DFT results

Q: What does r²SCAN give for Ti₇Ga₂ (space group P3̄m1, #164)?
A: The average Bader charge of Ti is 0.47 e and the average Bader charge of Ga is -1.65 e.

Q: What does r²SCAN give for K₃U₂HfS₆ (space group C2/m, #12)?
A: The average Bader volume of K is 20.8 Å3, the average Bader volume of U is 21.6 Å3, the average Bader volume of Hf is 13.6 Å3 and the average Bader volume of S is 30.7 Å3.

Task: estimate the r²SCAN result for MgNi₂IrC (space group P4/mmm, #123).
Answer: g(E_F) 0.32 per eV per atom

Task: estimate the r²SCAN result for RbFeS₂ (space group Immm, #71).
Answer: mean local plus induced spin moment per Fe atom 4.06 μB

Q: What does r²SCAN give for Na3Sc2NpS6 (space group C2/m)?
A: The cell volume per atom is 21.5 Å³ per atom.

Q: What does r²SCAN give for Ag₇Al₂ (space group P3̄m1, #164)?
A: The Re(ε) at 633 nm is -14 and the dielectric loss factor ε″ at 633 nm wavelength is 1.7.

Q: What does r²SCAN+U give for rubidium hexafluorotungstate(V) (RbWF₆) (space group P1̄, #2)?
A: The mean local plus induced spin moment per W atom is 1 μB.

Q: What does r²SCAN give for CaLa2Pt4Ga3 (space group P-4m2)?
A: The interband contribution to ε_2 at 3 eV is 9.6 and the interband contribution to ε_2 at 5 eV is 7.6.

Task: estimate the r²SCAN result for ScZr₂NiIr₂Al₃ (space group Amm2, #38).
Answer: average Bader volume of Sc 10.5 Å3, average Bader volume of Zr 13.4 Å3, average Bader volume of Ni 25.5 Å3, average Bader volume of Ir 29.4 Å3 and average Bader volume of Al 9.6 Å3

Task: estimate the r²SCAN+rVV10 result for HfTa₂Se₄S₂ (space group Pm, #6).
Answer: partial DOS of Hf 5d states at E_F per eV and Hf atom 0.64, partial DOS of Ta 5d states at E_F per eV and Ta atom 0.35, partial DOS of Se 4p states at E_F per eV and Se atom 0.047 and partial DOS of S 3p states at E_F per eV and S atom 0.089

Q: What does r²SCAN give for UNpMnFe (space group F-43m)?
A: The cell volume per atom is 16.3 Å³ per atom.

Q: What does r²SCAN give for Mg4Rh2PdAg (space group R-3m)?
A: The g(E_F) is 0.25 per eV per atom.

Q: What does r²SCAN give for SrNiIr (space group Imma, #74)?
A: The elastic shear modulus is 47.3 GPa, the Young's modulus is 125 GPa, the Poisson's ratio is 0.33, the mass density is 10.5 g/cm³, the bulk modulus is 118 GPa and the universal anisotropy index A^U is 0.17.

Q: What does r²SCAN shifted to the HSE06 gap give for Na₂LiCuF₆ (space group P2₁/c, #14)?
A: The lowest photon energy with direct absorption coefficient α_dir ≥ 1 μm⁻¹ is 4.25 eV, the calculated absorption onset relative to the band gap is 0.07 eV, the lowest photon energy with direct absorption coefficient α_dir ≥ 10 μm⁻¹ is 4.84 eV, the direct optical absorption coefficient α at λ = 589 nm is 0.00 per μm and the limiting efficiency of a 0.5-micrometre-thick solar cell based on the direct absorption spectrum is 0.0 %.

Q: What does r²SCAN give for HfMn4Sn (space group F-43m)?
A: The partial DOS of Hf 5d states at E_F per eV and Hf atom is 0.62, the partial DOS of Mn 3d states at E_F per eV and Mn atom is 0.65, the partial DOS of Sn 5s states at E_F per eV and Sn atom is 0.050 and the partial DOS of Sn 5p states at E_F per eV and Sn atom is 0.21.

Q: What does HSE give for Rb₇O₂Cl₃ (space group I4/mmm, #139)?
A: The calculated bandgap is 1.71 eV.

Task: estimate the r²SCAN result for La₂Ni₉Sb (space group Cmmm, #65).
Answer: g(E_F) 0.65 per eV per atom

Q: What does r²SCAN give for Li₁₆Ta₂ON₈ (space group R3̄, #148)?
A: The in-plane (ab) hole effective mass is 5.6 m_0 and the m_h* (∥ c) is 3.6 m_0.

Q: What does r²SCAN shifted to the HSE06 gap give for Na₄CuO₃ (space group Cc, #9)?
A: The refractive index along the c axis at 589 nm is 1.67, the refractive index along the b axis at 589 nm is 1.75 and the refractive index n at 589 nm for polarisation normal to (100) is 1.89.

Q: What does r²SCAN give for NbMnGe (space group P-62m)?
A: The net spin moment is 0.00 μ_B/atom.

Q: What does r²SCAN give for SrZn(SO₄)₂ (space group R3̄, #148)?
A: The m_n* parallel to the (001) plane is 0.52 m_0 and the m_e*[001] is 0.56 m_0.

Q: What does r²SCAN+rVV10 shifted to the HSE06 gap give for ordered Rb₀.₅Na₀.₅TlBr₂ (space group P2/m, #10)?
A: The lowest photon energy with direct absorption coefficient α_dir ≥ 1 μm⁻¹ is 4.06 eV, the calculated absorption onset relative to the band gap is 0.35 eV, the lowest photon energy with direct absorption coefficient α_dir ≥ 10 μm⁻¹ is 4.80 eV, the direct optical absorption coefficient α at λ = 589 nm is 0.00 per μm and the limiting efficiency of a 0.5-micrometre-thick solar cell based on the direct absorption spectrum is 0.2 %.

Q: What does r²SCAN+rVV10 give for C₁₆H₁₈Se₂ (space group P1̄, #2)?
A: The m_h* (15° from c*) is 3.6 m_0, the m_h* (20° from a) is 12 m_0 and the effective hole mass along a direction 15 degrees from the crystallographic b axis is 15 m_0.

Q: What does r²SCAN give for ZrRuGa₅ (space group P4/mmm, #123)?
A: The unscreened Drude plasma energy is 5.28 eV, the smallest eigenvalue of the unscreened plasma frequency tensor is 4.86 eV, the first (lowest) plasmon energy is 15.14 eV, the solar-weighted absorptance of an optically thick sample is 43 %, the visible transmittance T_vis at a film thickness of 10 nm is 29 % and the bandwidth of hyperbolic dispersion is 0.00 eV.